Simulation summary

DFT (r2SCAN) gives the Ni_Al substitutional defect at the coincidence interface between Al₃Sc(111) and O-terminated SiO₂(0001) (α-quartz) (preferred site, area per solute 0.87 nm², surface cell ratio 3:4, relative rotation 30°, residual SiO₂ strain 1.7% / 1.7%) (remark: an idealized interface, with no sites tried inside the SiO2; the partner has distorted; a lower structure may exist) a shortest Ni-Al distance from the solute of 2.27 Å, a net atomic charge of the Ni solute (Bader) of -3.62 e and a Voronoi volume VV of solute Ni of 14.4 Å3.